Calculated properties

bare RuAl(110), surface Ru atom (bonded to 6 Al and 4 Ru, and to F of the adsorbate; level with the adsorbate-free surface's top heavy atom) beside intact adsorbed MoF6, coverage 1.00 per nm² by PBEsol ΔSCF on r2SCAN+rVV10 geometries (remark: its lab check passed, but had no case like this; partly dissociated, with a bond stretched by over 18%; at best metastable, as a reacted form is lower) -> core-level Ru 3d5/2 binding-energy shift (relative to the substrate's own line) -0.03 eV